DFT results

TmZnSn2(001) surface (space group P4/nmm, tetragonal), terminated by a half-occupied layer of Sn, with Tm beneath by r²SCAN => tensile surface stress averaged over directions -0.1 N/m
NdFe4Al8(101) surface (space group I4/mmm, tetragonal), Al-terminated, with NdFe2Al2 beneath by r²SCAN => work function 3.9 eV
Mg2ScTaO6(11-20) surface (space group R3, rhombohedral), O-terminated, with 2 O beneath, from the bulk band edges by HSE => electron affinity 1.9 eV
DyCuGe(0001) surface (space group P6_3mc, hexagonal), terminated by a half-occupied layer of Dy, with Cu beneath by r²SCAN => work function 2.3 eV
chalcopyrite silver aluminum selenide, Se monovacancy by HSE => transition level above valence band (+2/0) 0.94 eV, transition level below conduction band (+2/0) 1.37 eV, transition level above valence band (0/-1) 1.98 eV, transition level below conduction band (0/-1) 0.32 eV
AgCoO2 (space group P63/mmc), interstitial O by r²SCAN with HSE06 band edges (remark: further charges may be stable) => zero phonon line (hole capture at charge -2) 2.34 eV, relaxation energy (hole capture at charge -2) 0.06 eV, emission peak if radiative (hole capture at charge -2) 2.27 eV, emission width at 300 K (hole capture at charge -2) 0.14 eV
In2TiO5 (space group Pnma), Sn on In's site, site 4c at 0.17 0.25 0.74 by r²SCAN with HSE06 band edges => transition level above valence band (+1/0) 3.68 eV, transition level below conduction band (+1/0) 0.01 eV
ScAlTeO6 (space group P-31c, trigonal), F replacing O, growth conditions giving the lowest defect formation energy by r²SCAN with HSE06 band edges (remark: further charges may be stable) => formation energy with Fermi level at valence band top (charge +1) -1.78 eV, formation energy with Fermi level at valence band top (charge 0) 1.91 eV, formation energy with Fermi level at valence band top (charge -1) 5.42 eV